Calculated properties

When a complex of yttrium at the lanthanum position and a vacant oxygen site in hexagonal La2O3 (P-3m1) (charge state +1, total spin 1/2, O site with CN = 6 (avg. O–La 2.73 Å), point group ≈ Cs) is calculated with r2SCAN on HSE06 geometries, the total lanthanum spin population is 0.62 electrons, the total oxygen spin population is 0.27 electrons and the total yttrium spin population is 0.10 electrons. We ran RPBE//rev-vdW-DF2 on WCl* dissociation into W* and Cl* on O-precovered, Si-terminated tetragonal WSi2(112) (14.5 O/nm²) (1.24 nm² surface supercell) (remark: this method puts whole depositions too far uphill; the surface itself rearranges; the layer rearranges into a higher form than its reference, and a lower one may exist; an adsorbed state may be short-lived; the layer has a lower arrangement that the search missed; may include a further rebuilding of the surface) and found that its reaction energy relative to isolated adsorbed species, without coadsorbate interactions is -0.84 eV. When a Ga atom (bonded to 4 O; to 5 O without the defect; 2.71 Å from the defect) at an O vacancy (charge 0; the missing O was bonded to 1 In and 2 Ga; nearest metals In at 1.8 Å, Ga at 1.8 Å, Ga at 2.7 Å, Ga at 3.0 Å and In at 3.6 Å) in amorphous indium-gallium oxide (2:1 In:Ga) is calculated with r2SCAN meta-GGA (remark: such values missed their lab check; a learned potential made the glass; the structure isn't a minimum in HSE06; it may ionize in a larger cell), the C_Q (e²qQ/h) of ⁷¹Ga is -30.9 MHz and the ηQ is 0.81. We ran r2SCAN meta-GGA on an O atom (bonded to 3 Ga; 3.14 Å from the defect) at an O vacancy (charge 0; the missing O was bonded to 2 Ga and 2 Zn; nearest metals Ga at 1.6 Å, Ga at 1.8 Å, Zn at 2.5 Å, Zn at 2.6 Å and Zn at 2.8 Å) in amorphous Ga-Zn oxide (Ga:Zn = 2:1) (remark: such values missed their lab check; a learned potential made the glass) and found that its ¹⁷O quadrupole coupling C_Q (eQV_zz/h) is 5.06 MHz and its ηQ is 0.28. When a complex of beryllium at the indium position and oxygen at the phosphorus position in zinc-blende InP (charge +2, Cs symmetry, local vibrational mode: the 2nd highest of 8 found about its light atoms) is calculated with RPBE at r2SCAN's lattice, the harmonic vibrational frequency (64-site supercell, single k-point) is 773 cm⁻¹. We ran RPBE//rev-vdW-DF2 on the reaction Al(CH3CH(CH2)CH3)2(iPr-amd)* → Al(CH3CH(CH2)CH3)2* + iPr-amd* on Al/Cu-terminated θ-CuAl2(101) (iPr-amd: N,N'-diisopropylacetamidinate) (remark: the surface itself rearranges; the reactant is unbound in this method, so this means little) and found that its activation barrier relative to the adsorbed reactant is 0.31 eV. When the gas-phase dissociative ionization e⁻ + ScH(NMe2)2 → Sc(NMe2)2⁺ + H + 2 e⁻ is calculated with ωB97M-V//ωB97X-D3(BJ) (remark: not checked against measurements), the 0 K thermochemical threshold energy is 8.54 eV. When one Cl atom on free-standing monolayer h-BN with a four-atom hole (one N and its three neighbours) whose 6 rim atoms are replaced by O (where it lands) is calculated with r2SCAN+rVV10 (remark: within the noise), the 2nd highest harmonic normal-mode frequency of the guest with all host atoms fixed is 48 cm⁻¹ and the guest-only harmonic frequency, 3rd highest mode (sheet fixed, imaginary shown negative) is -53 cm⁻¹. When migration of the cobalt interstitial in TaN (P-62m) is calculated with optB86b-vdW on r2SCAN geometries (remark: not checked against measurements; may not be converged with the cell's size), the transition-state solution energy of Co, highest saddle, vs. elemental bulk Co is 6.99 eV. When wurtzite-phase Al0.67Sc0.33N in which phosphorus occupies 4.17% of the anion positions (zero stress, single Al32Sc16P2N46 SQS, lowest-energy unconstrained switching path found, 48 f.u. reversed) is calculated with r2SCAN+rVV10 (remark: not checked against measurements), the barrier height for polarization switching is 62.6 meV per formula unit. When gaseous P(OEt) (name: ethoxophosphorus) is calculated with G0W0@ωB97X-D3(BJ)//ωB97X-D3(BJ) (remark: not checked against measurements), the binding energy of occupied level 7, counted from the highest, with levels of like energy grouped is 14.0 eV, the binding energy of occupied level 8, counted from the highest, with levels of like energy grouped is 14.6 eV, the binding energy of occupied level 9, counted from the highest, with levels of like energy grouped is 14.9 eV, the binding energy of occupied level 10, counted from the highest, with levels of like energy grouped is 15.1 eV, the binding energy of occupied level 11, counted from the highest, with levels of like energy grouped is 15.6 eV and the binding energy of occupied level 12, counted from the highest, with levels of like energy grouped is 16.8 eV. When a recoiling B atom in BN (F-43m) (bonded to 4 N, 184-atom cell at 0 K, kicked along [1 1 0.17], 28° from pointing at a bonded neighbour, on a line that passes 0.3 Å from the B atom 2.5 Å ahead) is calculated with r2SCAN molecular dynamics, the peak kinetic energy of the most energetic secondary recoil for a primary recoil of 11.9 eV is 2.7 eV, the peak kinetic energy of the most energetic secondary recoil for a primary recoil of 17.2 eV is 3.9 eV, the peak kinetic energy of the most energetic secondary recoil for a primary recoil of 20.6 eV is 4.6 eV, the peak kinetic energy of the most energetic secondary recoil for a primary recoil of 24.8 eV is 5.5 eV, the peak kinetic energy of the most energetic secondary recoil for a primary recoil of 29.7 eV is 6.3 eV and the peak kinetic energy of the most energetic secondary recoil for a primary recoil of 35.7 eV is 7.3 eV. We ran r2SCAN+rVV10 on a short-circuited IrO2(101)/P4mm-PbZr0.5Ti0.5O3(001)/IrO2(101) heterostructure with O-terminated IrO2 at both interfaces (11 cation planes thick, ending in PbO, ordered alloy, rutile IrO2 strained to fit the film, single domain) (remark: not checked against measurements) and found that its min. principal electrode strain for lattice matching to the film (tensile > 0) is -5.9 % and its algebraically larger principal strain of the electrode made commensurate with the film (compression negative) is 2.5 %. When substitutional Pd at the Ta site 0.8 Å below the Si-terminated TaSi2(10-12) surface is calculated with r2SCAN+rVV10 on rescaled rev-vdW-DF2 geometries (remark: the same calculation in rev-vdW-DF2 missed its lab check on pure metals), the Pd-for-Ta substitution energy vs. solid palladium and tantalum is 0.70 eV and the E_segr from a like site at 4.2 Å depth to this site (negative if exothermic) is -1.39 eV. We ran RPBE-D3//r2SCAN+rVV10 on BCl3 on Cl-functionalized α-cristobalite SiO2(101) (4.9 Cl per nm²) (molecularly adsorbed at 0.61 per nm²) (remark: not checked against measurements) and found that its ΔE_ads (negative means binding) is -0.24 eV. We ran rev-vdW-DF2 on the reaction H2* → 2 H* on Ni-terminated δ-Ni2Si(100) (axes b < a < c) precovered with 2.9 PF3 per nm² (1.05 nm² cell) and found that its dTS(H–H) of the breaking bond is 1.39 Å, its imaginary frequency of the transition state (magnitude, rigid slab) is 847 cm⁻¹, its Q_ads^TS (Bader, net) is -0.14 e and its ZPE difference between transition state and initial state is -0.11 eV. When zinc at the titanium position in anatase TiO2 (I41/amd) (charge -1, spin 1/2, about C2v symmetry, nucleus: O with 3 Ti at 1.92 to 1.99 Å, 2.7 Å from the atom with the most spin, mean of 4 alike) is calculated with HSE06 hybrid DFT (remark: this charge is never the stable one), the ¹⁷O HFC principal value Aii (lowest in magnitude) is -2.83 MHz, the oxygen-17 hyperfine interaction tensor eigenvalue with the middle absolute value is -2.99 MHz, the oxygen-17 hyperfine interaction tensor eigenvalue farthest from zero is -21.7 MHz and the core correction A1c to the ¹⁷O Fermi-contact hyperfine coupling is 5.16 MHz. We ran r2SCAN with semicore states on a Ga atom (bonded to 4 O at 1.85 to 1.88 Å) in amorphous phase of In-Ga-Zn-O with 3:2:1 cation stoichiometry (pristine, quenched model 6) (remark: such values missed their lab check; a learned potential made the glass) and found that its C_Q (e²qQ/h) of ⁷¹Ga is 12.3 MHz. When the band of the bend of OH bonded to Hf and Zn (the lower in wavenumber of 2 such; one mode per cell) at the reacting site after the step O-H* + HfCl4 → O-HfCl3* + HCl on hydroxylated wurtzite ZnO(0001), with 5.6 bridging OH per nm² (1.1 nm² cell) is calculated with rev-vdW-DF2 (remark: not checked against measurements; the slab has an unscreened polarization field; the product may have lower forms), the IIR per cell (E ⊥ surface) is 0.8 km/mol. When iridium at the zirconium position in m-ZrO2 (charge +2, spin 3/2, about C1 symmetry, nucleus: O with 1 Ir at 1.87 Å and 2 Zr at 2.34 to 2.40 Å, 1.87 Å from the atom with the most spin) is calculated with HSE06 hybrid DFT, the p-projected spin magnetization within the atom's PAW sphere is 0.322 electrons. When an In atom (neighbours O at 2.09, 2.12, 2.13, 2.16 and 2.34 Å; nearest metal Ga at 3.06 Å; 4.86 Å from the defect) at an O vacancy holding one H (charge 0; as H on metal; the missing O was bonded to 1 In, 1 Ga and 1 Zn; nearest metals Zn at 1.7 Å, Ga at 2.0 Å, In at 2.6 Å, Ga at 3.1 Å and Ga at 3.3 Å) in amorphous phase of In-Ga-Zn-O with 1:2:1 cation stoichiometry is calculated with LAK on r2SCAN geometries (remark: a learned potential made the glass; it may ionize in a larger cell; this form is never the stable one in HSE06), the integrated s spin density within the atom's PAW sphere is 0.008 electrons, the p-projected spin density integrated over the atomic PAW sphere is 0.001 electrons and the d-orbital spin population in the atom's PAW sphere is 0.000 electrons. We ran ωB97M-V//ωB97X-D3(BJ) on the gas-phase dissociative electron attachment e⁻ + LaCl3(PMe3) → LaCl2(PMe3) + Cl⁻ (remark: not checked against measurements) and found that its 0 K thermochemical threshold energy is 2.11 eV. When an O atom (bonded to 4 In; 2.43 Å from the defect) at an O vacancy (charge +2; the missing O was bonded to 4 In; nearest metals In at 2.0 Å, In at 2.5 Å, In at 2.9 Å, In at 3.0 Å and Zn at 3.2 Å) in amorphous indium-zinc oxide (5:1 In:Zn) is calculated with r2SCAN meta-GGA (remark: such values missed their lab check; a learned potential made the glass; includes a lasting rearrangement of the glass), the ¹⁷O quadrupole coupling C_Q (eQV_zz/h) is -3.08 MHz and the ηQ is 0.27. When sodium at the germanium position in Ge4SeS3 (P-1) (ordered alloy, Wyckoff site 2i with 3 S neighbors at an average distance of 2.44 Å, chemical potentials of the pure elements) is calculated with rev-vdW-DF2 with HSE06 band edges (remark: not checked against measurements), the formation energy for EF in the middle of the band gap is -1.37 eV and the most stable charge state with the Fermi level at midgap is -1 e.